Calculated properties

transition-state theory on r2SCAN+rVV10 (no better than guessing on published processes) run on natively oxidised tungsten (modelled by amorphous WO3 with 4.1 OH per square nanometre) against amorphous SiO2 with 4.1 OH per square nanometre, initial uptake of tetraisopropoxohafnium with no inhibitor, gas-phase precursor at a pressure of 10 Pa (remark: this method missed its lab check on sticking probabilities; first steps on ideal surfaces, not a film's selectivity; one patch of a glass that a learned potential made; the slab has a lower form; this approach missed its lab check on selectivity; uptake on oxidised W may be too high) finished: log₁₀(r(oxidised W)/r(SiO2)), T = 150 °C = 0.0, log₁₀(r(oxidised W)/r(SiO2)), T = 250 °C = 0.0, log₁₀(r(oxidised W)/r(SiO2)), T = 350 °C = 0.0